Calculated properties

1. In-Zn-O in the amorphous phase (In:Zn at. ratio 1:2), Zn atom (bonded to 4 O; 2.34 Å from the defect) at an O vacancy (charge +2; the missing O was bonded to 1 In and 3 Zn; nearest metals Zn at 2.1 Å, Zn at 2.3 Å, In at 2.6 Å, Zn at 2.9 Å and Zn at 2.9 Å): HSE06 on r²SCAN geometries (remark: such values missed their lab check; a learned potential made the glass) C_Q(⁶⁷Zn) 20.9 MHz
2. amorphous Ga-Zn oxide (Ga:Zn = 1:1), Zn atom (bonded to 4 O at 1.95 to 2.13 Å), defect-free, quenched sample 6: r2SCAN meta-GGA (remark: such values missed their lab check; a learned potential made the glass) C_Q(⁶⁷Zn) 18.5 MHz, electric-field-gradient (EFG) asymmetry η 0.33
3. In-Zn-O in the amorphous phase (In:Zn at. ratio 1:5), Zn atom (bonded to 4 O; 3.38 Å from the defect) at an O vacancy holding two H (charge 0; as two H on metals; the missing O was bonded to 2 In and 2 Zn; nearest metals Zn at 2.1 Å, Zn at 2.1 Å, In at 2.2 Å, In at 2.8 Å and Zn at 3.2 Å): LAK on r²SCAN geometries (remark: such values missed their lab check; a learned potential made the glass) C_Q(⁶⁷Zn) -18.6 MHz
4. In-Zn-O in the amorphous phase (In:Zn at. ratio 1:1), Zn atom (neighbours O at 1.92, 1.94 and 1.95 Å; H at 1.65 Å; nearest metal In at 2.90 Å; 1.65 Å from the defect) at an O vacancy holding one H (charge +1; as H on metal; the missing O was bonded to 3 In and 1 Zn; nearest metals Zn at 1.8 Å, In at 2.2 Å, In at 2.3 Å, In at 2.8 Å and In at 2.9 Å): r2SCAN meta-GGA (remark: such values missed their lab check; a learned potential made the glass) C_Q(⁶⁷Zn) -12.2 MHz, electric-field-gradient (EFG) asymmetry η 0.44
5. Ga-Zn-O in the amorphous phase (Ga:Zn at. ratio 2:1), Zn atom (bonded to 4 O; 3.96 Å from the defect) at an O vacancy holding one H (charge -1; as H on metal; the missing O was bonded to 2 Ga and 1 Zn; nearest metals Ga at 1.4 Å, Zn at 1.8 Å, Ga at 2.2 Å, Ga at 3.1 Å and Ga at 3.2 Å): LAK on r²SCAN geometries (remark: such values missed their lab check; a learned potential made the glass; metals trap two of the electrons) C_Q(⁶⁷Zn) 14.6 MHz
6. amorphous In-Zn oxide (In:Zn = 2:1), Zn atom (bonded to 4 O; 3.67 Å from the defect) at an O vacancy holding one H (charge -1; as H on metal; the missing O was bonded to 2 In and 2 Zn; nearest metals Zn at 1.8 Å, In at 1.8 Å, Zn at 2.3 Å, In at 2.3 Å and Zn at 3.3 Å): LAK on r²SCAN geometries (remark: such values missed their lab check; a learned potential made the glass; the structure isn't a minimum in HSE06; it may ionize in a larger cell; metals trap two of the electrons, and in HSE06 such forms are almost never as stable as charge +1) C_Q(⁶⁷Zn) -20.7 MHz
7. amorphous Ga-Zn oxide (Ga:Zn = 1:5), Zn atom (bonded to 4 O; 3.98 Å from the defect) at an O vacancy (charge 0; the missing O was bonded to 4 Zn; nearest metals Zn at 1.5 Å, Zn at 1.5 Å, Zn at 1.9 Å, Zn at 2.4 Å and Zn at 3.4 Å): r2SCAN meta-GGA (remark: such values missed their lab check; a learned potential made the glass) C_Q(⁶⁷Zn) -17.6 MHz, electric-field-gradient (EFG) asymmetry η 0.78
8. amorphous In-Zn oxide (In:Zn = 1:3), Zn atom (bonded to 4 O; 2.44 Å from the defect) at two interstitial H from a split H2 (charge 0; as one H on metal and a hydroxyl; the metals nearest to either H are Zn at 1.6 Å, Zn at 2.3 Å, Zn at 2.4 Å, Zn at 2.4 Å and Zn at 2.6 Å): LAK on r²SCAN geometries (remark: such values missed their lab check; a learned potential made the glass) C_Q(⁶⁷Zn) -14.1 MHz
9. non-crystalline In–Ga–Zn oxide with [In]:[Ga]:[Zn] = 2:3:1, Zn atom (bonded to 4 O; 3.27 Å from the defect) at an O vacancy (charge 0; the missing O was bonded to 3 In; nearest metals In at 1.4 Å, In at 2.1 Å, In at 2.2 Å, Ga at 3.1 Å and Zn at 3.3 Å): LAK on r²SCAN geometries (remark: such values missed their lab check; a learned potential made the glass) C_Q(⁶⁷Zn) 26.6 MHz
10. Ga-Zn-O in the amorphous phase (Ga:Zn at. ratio 1:2), Zn atom (bonded to 4 O at 1.87 to 2.45 Å), pristine, quenched model 5: HSE06 on r²SCAN geometries (remark: such values missed their lab check; a learned potential made the glass) C_Q(⁶⁷Zn) 49.3 MHz
11. non-crystalline In–Ga–Zn oxide with [In]:[Ga]:[Zn] = 5:1:6, Zn atom (bonded to 4 O at 1.94 to 2.05 Å) (the lower in coupling of 2 such), pristine, quenched model 6: r2SCAN meta-GGA (remark: such values missed their lab check; a learned potential made the glass) C_Q(⁶⁷Zn) 19.7 MHz, electric-field-gradient (EFG) asymmetry η 0.33
12. non-crystalline In–Ga–Zn oxide with [In]:[Ga]:[Zn] = 3:1:1, Zn atom (bonded to 4 O at 1.91 to 2.06 Å), pristine, quenched model 7: HSE06 on r²SCAN geometries (remark: such values missed their lab check; a learned potential made the glass) C_Q(⁶⁷Zn) -20.2 MHz
13. non-crystalline In–Ga–Zn oxide with [In]:[Ga]:[Zn] = 1:3:6, Zn atom (bonded to 3 O; 3.41 Å from the defect) at an O vacancy (charge +2; the missing O was bonded to 1 In and 3 Zn; nearest metals Zn at 2.0 Å, Zn at 2.0 Å, In at 2.4 Å, Zn at 2.5 Å and Zn at 2.9 Å): r2SCAN meta-GGA (remark: such values missed their lab check; a learned potential made the glass) C_Q(⁶⁷Zn) 56.2 MHz, electric-field-gradient (EFG) asymmetry η 0.23
14. non-crystalline In–Ga–Zn oxide with [In]:[Ga]:[Zn] = 3:2:1, Zn atom (bonded to 4 O; 3.16 Å from the defect) at an O vacancy holding two H (charge 0; as two H on metals; the missing O was bonded to 2 In and 1 Ga; nearest metals Ga at 2.0 Å, In at 2.0 Å, In at 2.2 Å, Ga at 3.2 Å and Ga at 3.4 Å): LAK on r²SCAN geometries (remark: such values missed their lab check; a learned potential made the glass) C_Q(⁶⁷Zn) 23.9 MHz
15. non-crystalline In–Ga–Zn oxide with [In]:[Ga]:[Zn] = 1:3:2, Zn atom (neighbours O at 1.91, 2.01 and 2.05 Å; H at 1.64 Å; nearest metal Ga at 3.00 Å; 1.64 Å from the defect) at an O vacancy with one H 2.1 Å away (charge -1; as H on metal; the missing O was bonded to 1 In, 1 Ga and 1 Zn; the metals nearest to the vacant site are Zn at 1.5 Å, Ga at 1.6 Å, In at 2.4 Å, Ga at 3.1 Å and Zn at 3.3 Å): r2SCAN meta-GGA (remark: such values missed their lab check; a learned potential made the glass; the structure isn't a minimum in HSE06; metals trap two of the electrons, and in HSE06 such forms are almost never as stable as charge +1) C_Q(⁶⁷Zn) -23.2 MHz, electric-field-gradient (EFG) asymmetry η 0.69
16. non-crystalline In–Ga–Zn oxide with [In]:[Ga]:[Zn] = 2:1:3, Zn atom (bonded to 5 O; 3.81 Å from the defect) at an O vacancy holding one H (charge +1; as H on metal; the missing O was bonded to 1 In, 1 Ga and 1 Zn; nearest metals Zn at 1.9 Å, In at 2.2 Å, In at 3.0 Å, Zn at 3.1 Å and Zn at 3.1 Å): LAK on r²SCAN geometries (remark: such values missed their lab check; a learned potential made the glass; includes a lasting rearrangement of the glass) C_Q(⁶⁷Zn) -11.5 MHz
17. non-crystalline In–Ga–Zn oxide with [In]:[Ga]:[Zn] = 1:1:4, Zn atom (bonded to 4 O; 3.68 Å from the defect) (the lower in coupling of 2 such) at interstitial H (charge +1; as a hydroxyl; nearest metals Zn at 2.4 Å, Zn at 2.5 Å, Zn at 2.5 Å, Zn at 2.7 Å and In at 3.2 Å): r2SCAN meta-GGA (remark: such values missed their lab check; a learned potential made the glass; the sign means little, as η is near 1) C_Q(⁶⁷Zn) 14.3 MHz, electric-field-gradient (EFG) asymmetry η 0.99
18. non-crystalline In–Ga–Zn oxide with [In]:[Ga]:[Zn] = 2:1:2, Zn atom (bonded to 4 O; 3.88 Å from the defect) at an O vacancy holding one H (charge -1; as H on metal; the missing O was bonded to 3 In and 1 Ga; nearest metals Ga at 1.8 Å, In at 2.2 Å, In at 2.4 Å, In at 2.5 Å and Ga at 3.4 Å): HSE06 on r²SCAN geometries (remark: such values missed their lab check; a learned potential made the glass; it may ionize in a larger cell; metals trap two of the electrons, and in HSE06 such forms are almost never as stable as charge +1) C_Q(⁶⁷Zn) 24.1 MHz
19. non-crystalline In–Ga–Zn oxide with [In]:[Ga]:[Zn] = 1:4:1, Zn atom (bonded to 4 O; 3.75 Å from the defect) at an O vacancy (charge 0; the missing O was bonded to 1 In, 1 Ga and 1 Zn; nearest metals Ga at 1.5 Å, In at 1.8 Å, Zn at 2.5 Å, Ga at 3.3 Å and Ga at 3.5 Å): LAK on r²SCAN geometries (remark: such values missed their lab check; a learned potential made the glass) C_Q(⁶⁷Zn) -17.7 MHz